Q: What does r²SCAN give for Zr4TcZn3 [Im-3m]?
A: The formation energy from the elements is -0.3 eV per atom.